Calculated properties

ScPdAuAg (I-4m2)
functional: r2SCAN+SOC
near-Fermi-level density of states (DOS, window half-width ≈ 0.4 eV): 0.389 states/eV per atom

ZrWO4 (I41/amd)
functional: revTPSS
near-Fermi-level density of states (DOS, window half-width ≈ 0.4 eV): 0.668 states/eV per atom

A15 Ta3Sn, Y_Ta, on 1 of 24 sublattice sites
functional: MS-PBEl
near-Fermi-level density of states (DOS, window half-width ≈ 0.4 eV): 0.957 states/eV per atom

CsCl-type TiRu, Pb_Ru, on 1 of 16 sublattice sites
functional: HSE06
near-Fermi-level density of states (DOS, window half-width ≈ 0.4 eV): 0.226 states/eV per atom

Ca3In4Ge2 (P31m), Pb_In (12-fold site), on 1 of 12 sublattice sites
functional: rev-vdW-DF2
near-Fermi-level density of states (DOS, window half-width ≈ 0.4 eV): 0.376 states/eV per atom

Ca5Ge3H (Fmmm), Si substituting for Ge (9-fold site), 1 in 12
functional: r²SCAN
near-Fermi-level density of states (DOS, window half-width ≈ 0.4 eV): 0.470 states/eV per atom

Sc3NiCu2 (Cmmm), neutral Sc_Cu, periodic cell with 24 atoms
functional: GGA-PBEsol
near-Fermi-level density of states (DOS, window half-width ≈ 0.4 eV): 0.851 states/eV per atom

Ba2Zn2SiSn (P-6m2), K substituting for Ba, 1 in 8
functional: GGA-PBEsol
near-Fermi-level density of states (DOS, window half-width ≈ 0.4 eV): 0.412 states/eV per atom